Computed values

PET-OMat-S (machine-learned potential) gives ordered Cs0.5Li0.5I [P4/nmm, No. 129] (uniaxial [001] strain of +1.5%) an average volume per atom of 43.8 Å3/atom.
SOGGA11 predicts that V3CuN [Pm-3m, No. 221] has an average volume per atom of 12.3 Å3/atom.
PET-MAD-S 1.6 (machine-learned potential) predicts that Zr4Si7Ge [Cm] has a Hill-averaged shear modulus GH of 88.30 GPa, a Hill Young's modulus EH of 210.5 GPa, a frequency of the highest optical mode at Γ in the computed cell of 422.8 cm⁻¹, a mixing energy relative to ZrSi2 and ZrGe2 in the Cmcm structure of 10.75 meV/atom, a νH of 0.192 and a polycrystalline longitudinal elastic wave velocity vl of 6.691 km/s.
PBEsol+DMFT gives CoAlRuCu [I4/mmm, No. 139] a largest long-lived d-shell local moment in the paramagnetic state of 0.711 μB, a largest equal-time local magnetic moment of any d shell of 1.586 μB and a quasiparticle mass enhancement factor m*/mb of 1.774.
LDA predicts that BeSnPAs [I212121] has a directional harmonic mean hole mass ⟨1/mh*⟩⁻¹ of 0.178 m_0.
LDA gives Rb2SnHg2Te4 [C2/m, No. 12] an average volume per atom of 33.3 Å3/atom.
PBEsol gives NaBrF2 [P63/mmc, No. 194] (16 GPa) (remark: without LO-TO splitting) an ω_max(Γ) of 615 cm⁻¹.
HSE06 predicts that Ba2LaRuO6 [R-3, No. 148] (+1.5% (0001) biaxial strain) (remark: not the ground state) has a lattice constant a of 6.152 Å, a lattice parameter c of 14.41 Å, a D_calc of 6.439 g/cm³, a mean distance to the closest neighbouring atom of 2.167 Å, a shortest center-to-vertex distance in the Ba coordination polyhedron of 2.806 Å and a longest Ba–neighbour distance in the first coordination sphere of 3.115 Å.
LDA predicts that Li4CuNCl2 [Immm, No. 71] (remark: without LO-TO splitting) has an ω_max(Γ) of 861 cm⁻¹.
SevenNet-l3i5 (machine-learned potential) predicts that LaScIn2O6 [R-3, No. 148] has a ΔEf of -2.48 eV atom⁻¹.
HSE06 gives V2Al [I4/mmm, No. 139] an average volume per atom of 13.9 Å3/atom.
HSE06 gives BaAl2SiSe6 [P1, No. 1] an average volume per atom of 27.0 Å3/atom.
MACE-MPA-0 (machine-learned potential) gives Pb2Sn2SeTe3 [R3m, No. 160] (remark: without LO-TO splitting) an ω_max(Γ) of 150 cm⁻¹.
LDA predicts that B3 magnesium selenide (remark: without LO-TO splitting) has an ω_max(Γ) of 280 cm⁻¹.
PBEsol gives Mg2ScPb [P4/mmm, No. 123] (with the lattice vectors of Mg2ScSn) (remark: without LO-TO splitting) an ω_max(Γ) of 271 cm⁻¹.
r²SCAN predicts that Cs4OI2 [I4/mmm, No. 139] has a calculated VBM–CBM gap of 1.26 eV.
HSE06+D3(BJ) gives As2Se3 [C2/m] (-1.5% uniaxial strain along [010], other dimensions held) (remark: without LO-TO splitting) an ω_max(Γ) of 267 cm⁻¹.
HSE06 gives Zr4LiCu [Cmmm, No. 65] a minimum optical phonon frequency ω_min at the Γ point (imaginary modes negative) of 108.8 cm⁻¹.
PET-OMat-S (machine-learned potential) gives Co4Zn [I4/m, No. 87] an average volume per atom of 11.3 Å3/atom.
PBEsol gives LaCeIr2Ga6 [Amm2, No. 38] (+1% (001) biaxial strain) an average volume per atom of 19.2 Å3/atom.
vdW-DF2 gives PtCoO2 [R-3m] an average volume per atom of 11.4 Å3/atom.
MS1 predicts that Mg2YSi2 [I4/mmm, No. 139] has a calculated VBM–CBM gap of 0.00 eV.
DSH gives Li3Ti3Ir3Sn2Si [Imm2] a calculated VBM–CBM gap of 1.66 eV.
MS0 gives La2YHf [Pmmm, No. 47] an average volume per atom of 30.6 Å3/atom.